Simulation summary

We ran HSE06@PBE on ordered Na0.5Li0.5S (space group P3m1) and found that its computed electronic band gap is 2.26 eV. We ran PBE0@PBE on ordered Ge0.5Si2.5N4 (space group R-3m) and found that its computed electronic band gap is 4.48 eV. We ran PBE on ordered Sc0.5Al0.5N (space group R-3m) and found that its computed electronic band gap is 0.79 eV. We ran TPSS on ordered CdBr1.5I0.5 (space group P-6m2) and found that its computed electronic band gap is 0.45 eV.